Computed values

AuCoGa₃ (P4/nmm) by r2SCAN → maximum on-site magnetic moment 0.87 μ_B, μ_0M_s 0.11 T, absolute value of the spin polarization at EF 2 %, energetic preference for ferromagnetism over the lowest-lying alternative ordering 11.1 meV per magnetic atom
MnNa₂O₂ (Immm) by r2SCAN → magnetic moment per atom 0.0 μ_B/atom
BaCaCl4 (C2/c) by PBEsol, quasi-harmonic to first order → αL (directional mean, 300 K, PBEsol) 20.5 ×10⁻⁶ K⁻¹, thermodynamic Gruneisen parameter γth from PBEsol at T = 300 K 1.24
TlGaF4 (I4/mcm) by r2SCAN → heat of formation -2.6 eV atom⁻¹